First-principles data

With SevenNet-l3i5+D3(BJ) (machine-learned potential), we obtain for Sn3ZnO4 (I4mm, no. 107) (uniaxial [001] strain of -2%) an energy relative to the unstrained cell of 0.609 meV/atom and a uniaxial stress, positive in tension of -0.573 GPa.
With MACE-MPA-0 (machine-learned potential), we obtain for Ag5Cl4Br (C2/m) (+3% biaxial strain in the (001) plane, other dimensions held) an energy relative to the unstrained cell of 9.836 meV/atom and a mean in-plane stress, positive in tension of 2.067 GPa.
Calculations on a nanosheet of YCl (in-plane strain: +2.4%, biaxial) with PET-OMat-S (machine-learned potential) yield an energy relative to the unstrained cell of 8.091 meV/atom and a mean in-plane stress, positive in tension of 1.675 N/m.
Calculations on rutile HfO2 (P42/mnm) (+3% biaxial strain in the (001) plane) with PBE yield an energy relative to the unstrained cell of 23.83 meV/atom and a mean in-plane stress, positive in tension of 9.597 GPa.
Calculations on a nanosheet of ordered W0.5Mo0.5O3 (in-plane strain: +2%, biaxial) with PBE yield an energy relative to the unstrained cell of 11.97 meV/atom and a mean in-plane stress, positive in tension of 5.580 N/m.
With PBEsol, we obtain for zinc-blende HfC (uniaxial [001] strain of -1.5%) an energy relative to the unstrained cell of 0.091 meV/atom and a uniaxial stress, positive in tension of -0.097 GPa.
Calculations on Ni9Pt2Fe (P4/mmm, no. 123) (uniaxial [001] strain of -2%) with PET-OMat-S (machine-learned potential) yield an energy relative to the unstrained cell of 2.253 meV/atom and a uniaxial stress, positive in tension of -2.988 GPa.
Calculations on NbFeLiO4 (Imma, no. 74) (+4.5% shear deformation between [100] and [010]) with PET-OMat-S (machine-learned potential) yield an energy relative to the unstrained cell of 1.278 meV/atom and a shear stress of 1.010 GPa.
With PET-OMat-S (machine-learned potential), we obtain for CeBaO2F2 (R3m, no. 160) ((10-10) biaxial strain, ε = -0.5%) an energy relative to the unstrained cell of 0.225 meV/atom and a mean in-plane stress, positive in tension of -0.430 GPa.
Calculations on Mn3Co3Ga2N2 (Pmmm) (-3% biaxial strain in the (100) plane, other dimensions held) with PET-OMat-S (machine-learned potential) yield an energy relative to the unstrained cell of 28.15 meV/atom and a mean in-plane stress, positive in tension of -15.71 GPa.
Calculations on NiPdCoSi6 (Imm2, no. 44) (uniaxial [010] strain of +0.8%) with MACE-MPA-0 (machine-learned potential) yield an energy relative to the unstrained cell of 0.224 meV/atom and a uniaxial stress, positive in tension of 0.638 GPa.
With SevenNet-0+D3(BJ) (machine-learned potential), we obtain for SnTiS4 (P-3m1, no. 164) (+1.6% (0001) biaxial strain, out-of-plane dimension fixed) an energy relative to the unstrained cell of 5.161 meV/atom and a mean in-plane stress, positive in tension of 2.441 GPa.
With PET-OMat-S+D3(BJ) (machine-learned potential), we obtain for ordered In0.4Al0.6As (I-4m2, no. 119) (+2.25% shear deformation between [100] and [001]) an energy relative to the unstrained cell of 1.716 meV/atom and a shear stress of 0.974 GPa.
With MACE-MPA-0+D3(BJ) (machine-learned potential), we obtain for InAlAsBi (Pmm2) (+3.6% shear strain between [010] and [001]) an energy relative to the unstrained cell of 2.454 meV/atom and a shear stress of 0.706 GPa.
Calculations on InSc2N3 (P-3m1, no. 164) (uniaxial [0001] strain of -1%) with PBEsol yield an energy relative to the unstrained cell of 1.263 meV/atom and a uniaxial stress, positive in tension of -3.439 GPa.
Calculations on ordered Sn0.0625Ge0.1875Si0.75 (R3m, no. 160) ((0001) biaxial strain, ε = +1.5%) with LDA yield an energy relative to the unstrained cell of 5.667 meV/atom and a mean in-plane stress, positive in tension of 2.900 GPa.
With SevenNet-0 (machine-learned potential), we obtain for PdNi3Ge4 (Pm, no. 6) (+3% shear deformation between [001] and [010]) an energy relative to the unstrained cell of 1.242 meV/atom and a shear stress of 0.914 GPa.
Calculations on cubic BAs (+1% (001) biaxial strain, out-of-plane dimension fixed) with GFN1-xTB (tight binding) yield an energy relative to the unstrained cell of 3.008 meV/atom and a mean in-plane stress, positive in tension of 3.599 GPa.
Calculations on ordered ZnSe0.75Te0.25 (Cm, no. 8) (uniaxial [010] strain of +1%) with PET-OMAD-S (machine-learned potential) yield an energy relative to the unstrained cell of 0.566 meV/atom and a uniaxial stress, positive in tension of 0.751 GPa.
Calculations on FeTeSe (Pmn21, no. 31) (+1.5% [010] uniaxial strain, lateral dimensions fixed) with PBEsol yield an energy relative to the unstrained cell of 2.560 meV/atom and a uniaxial stress, positive in tension of 3.085 GPa.
With PET-OMat-S (machine-learned potential), we obtain for FeIrP (Amm2) (-3% biaxial strain in the (001) plane, other dimensions held) an energy relative to the unstrained cell of 35.97 meV/atom and a mean in-plane stress, positive in tension of -16.71 GPa.
Calculations on L12 NiFe3 (uniaxial [001] strain of -0.5%) with EAM (force field) yield an energy relative to the unstrained cell of 0.059 meV/atom and a uniaxial stress, positive in tension of -0.347 GPa.
With GFN1-xTB (tight binding), we obtain for SnGe7Si4 (P3m1, no. 156) (+3% (0001) biaxial strain, out-of-plane dimension fixed) an energy relative to the unstrained cell of 19.69 meV/atom and a mean in-plane stress, positive in tension of 4.006 GPa.
With MACE-MPA-0 (machine-learned potential), we obtain for InSc5N6 (Cmmm, no. 65) ((001) biaxial strain, ε = -3%) an energy relative to the unstrained cell of 30.61 meV/atom and a mean in-plane stress, positive in tension of -15.18 GPa.
With MACE-MPA-0 (machine-learned potential), we obtain for a nanosheet of GaSe (uniaxially strained in-plane by -3%, normal to a shortest lattice vector) an energy relative to the unstrained cell of 5.846 meV/atom and a uniaxial stress, positive in tension of -2.002 N/m.
With r²SCAN, we obtain for SnSi2CGe2 (Cm, no. 8) ((001) biaxial strain, ε = +2.4%) an energy relative to the unstrained cell of 11.97 meV/atom and a mean in-plane stress, positive in tension of 4.227 GPa.
Calculations on CaGaN (P4/nmm) (+1.6% biaxial strain in the (001) plane, other dimensions held) with PET-OMAD-S (machine-learned potential) yield an energy relative to the unstrained cell of 4.314 meV/atom and a mean in-plane stress, positive in tension of 2.660 GPa.
Calculations on δ-MoN (P63mc, no. 186) (+2.25% [0001] uniaxial strain, lateral dimensions fixed) with PBE (remark: doubtful) yield an energy relative to the unstrained cell of 10.78 meV/atom.
With MACE-MPA-0 (machine-learned potential), we obtain for Al2CuAg (Pmm2, no. 25) (uniaxial [001] strain of +3%) an energy relative to the unstrained cell of 3.148 meV/atom and a uniaxial stress, positive in tension of 2.030 GPa.
With MACE-MPA-0 (machine-learned potential), we obtain for ordered In0.5Ga0.5P0.5As0.5 (R3m, no. 160) (uniaxial [11-20] strain of -0.75%) an energy relative to the unstrained cell of 0.342 meV/atom and a uniaxial stress, positive in tension of -0.584 GPa.
With PBEsol, we obtain for AlSc2YN4 (Cm, no. 8) ((001) biaxial strain, ε = -1%) an energy relative to the unstrained cell of 2.189 meV/atom and a mean in-plane stress, positive in tension of -3.230 GPa.
Calculations on In5Al3P7As (Cm) (+1.5% biaxial strain in the (001) plane) with PBEsol yield an energy relative to the unstrained cell of 3.154 meV/atom and a mean in-plane stress, positive in tension of 1.414 GPa.